First-principles data

transition-state theory on HSE06-D3(BJ)//r2SCAN+rVV10 predicts that the reaction Mo(CO)6 → Mo(CO)5* + CO on (-111) facet of monoclinic HfO2 bearing 2.3 terminal and 6.9 bridging chlorine atoms per square nanometer (1.31 nm² cell, gas at 10 Pa) (remark: r2SCAN+rVV10 missed its lab check on sticking probabilities; includes the strain of a crowded layer) has a log10 of the net rate per site in s⁻¹ at 150 °C, ignoring competing reactions of -9.2, a log10 of the net rate per site in s⁻¹ at 250 °C, ignoring competing reactions of -7.3, a log10 of the net rate per site in s⁻¹ at 350 °C, ignoring competing reactions of -5.9 and a log10 of the net rate per site in s⁻¹ at 450 °C, ignoring competing reactions of -4.9.